Computed values

Formula, Case, Theory, Remark, "Ge 3d5/2 binding energy (referenced to the vacuum level of the adsorbate-free surface, calibrated to one measured line) [eV]", XPS chemical shift of Ge 3d5/2 from the substrate component [eV], Ge 3d5/2 BE shift from the substrate line (initial-state part only) [eV], Final-state contribution to the Ge 3d5/2 core-level shift relative to the substrate peak [eV]
bare Ge(100) in the p(2×2) buckled-dimer reconstruction, "surface Ge atom (bonded to 3 Ge, and to N of the adsorbate; 0.5 Å below the adsorbate-free surface's top heavy atom; one of 2 alike) beside the adsorbed product of the step Ti(NMe2)4 → Ti(NMe2)3* + NMe2*, coverage 0.78 per nm²", r2SCAN ΔSCF on r2SCAN+rVV10 geometries, "its lab check passed, but had no case like this; a 3p hole stands in for the 3d one; the product may have lower forms", 33.89, 0.09, -0.05, 0.14